Calculations on spinel V2AlO4 (Fd-3m, no. 227) with r²SCAN yield a largest site-resolved magnetic moment of 1.77 Bohr magnetons, a magnetization of 0.00 T, a spin polarization ratio at the Fermi energy (absolute value) of 0.00 % and a magnetic energy difference ΔE = E_other − EFM (lowest-energy other order) of -219 meV per magnetic atom.

Calculations on B-phase vanadium dioxide with HSE06 (remark: the magnetic order is undecided) yield a largest site-resolved magnetic moment of 0.80 Bohr magnetons, a magnetization of 0.00 T and a magnetic energy difference ΔE = E_other − EFM (lowest-energy other order) of -1 meV per magnetic atom.

Calculations on Cu2TcI6 (copper technetium iodide) (P21/c, no. 14) with r²SCAN yield a largest site-resolved magnetic moment of 2.27 Bohr magnetons, a magnetization of 0.00 T and a magnetic energy difference ΔE = E_other − EFM (lowest-energy other order) of -22 meV per magnetic atom.

With r²SCAN, we obtain for La2Ni intermetallic (C2/m, no. 12) (remark: the magnetic order is undecided) a largest site-resolved magnetic moment of 0.08 Bohr magnetons, a magnetization of 0.06 T and a spin polarization ratio at the Fermi energy (absolute value) of 2 %.

Calculations on NdFeRu intermetallic (Imma, no. 74) with r²SCAN (remark: 4f moments left out; the magnetic order is undecided) yield a largest site-resolved magnetic moment of 2.90 Bohr magnetons, a magnetization of 0.61 T, a spin polarization ratio at the Fermi energy (absolute value) of 29 % and a magnetic energy difference ΔE = E_other − EFM (lowest-energy other order) of 3 meV per magnetic atom.

Calculations on VMnB3 (vanadium manganese boride) (Cmcm, no. 63) with r²SCAN yield a largest site-resolved magnetic moment of 2.23 Bohr magnetons, a magnetization of 0.00 T, a spin polarization ratio at the Fermi energy (absolute value) of 0.00 % and a magnetic energy difference ΔE = E_other − EFM (lowest-energy other order) of -23 meV per magnetic atom.

Calculations on MnCo intermetallic (Pm-3m, no. 221) with r²SCAN yield a largest site-resolved magnetic moment of 3.02 Bohr magnetons, a spin polarization ratio at the Fermi energy (absolute value) of 85 % and a magnetic energy difference ΔE = E_other − EFM (lowest-energy other order) of 48 meV per magnetic atom.

With r²SCAN, we obtain for Co3Ru intermetallic (P-6m2, no. 187) a largest site-resolved magnetic moment of 1.94 Bohr magnetons, a magnetization of 0.00 T, a spin polarization ratio at the Fermi energy (absolute value) of 0.00 % and a magnetic energy difference ΔE = E_other − EFM (lowest-energy other order) of -23.6 meV per magnetic atom.